DFT results

We ran PET-MAD-S 1.6 (machine-learned potential) on the (111) surface of fluorite CdF2 (Fm-3m) (12.7 Å film) and found that its E_surf is 0.51 J m-2.
When a neutral Al vacancy (site 2 of 2) in rhombohedral ordered Ga0.5Al1.5O3 (No. 148) (40-atom cell, from the pure elements) is calculated with GGA-PBE, the defect formation energy is 10.74 eV.
We ran r²SCAN on tetragonal Nb1 O6 Ru1 Sr2 (No. 87) and found that its density of electronic states g(E) within roughly 0.4 eV on either side of the Fermi level is 0.251 states/eV per atom, its spin polarization ratio near the Fermi energy is -89.68 % and its maximum local spin moment is 0.625 μB.
When O-site N (site 1 of 2) in hexagonal K1 O1 (No. 189) (1 in 18) is calculated with LDA, the M_tot per cell is 1 μB and the maximum local spin moment is 0.433 μB.
When a (11-20)-oriented hexagonal Ag1 Cd1 surface (No. 187) (10.5 Å film) is calculated with GGA-PBEsol (remark: doubtful), the density of electronic states g(E) within roughly 0.2 eV on either side of the Fermi level is 0.341 states/eV per atom.
When rhombohedral Ga1 Lu3 O6 (No. 146) is calculated with MACE-MPA-0+D3(BJ) (machine-learned potential), the bulk modulus is 163 GPa.
We ran r²SCAN on a neutral H interstitial in Si3C (Imm2) (40-atom cell, Si-rich) and found that its defect formation energy is 0.90 eV.
When SnSSe (P-3m1) is calculated with PBE+D3(BJ), the unit cell dimension a is 3.757 Å and the c lattice constant is 11.78 Å. Experimentally, it has a = 3.716 Å (CdI2 type (C6)).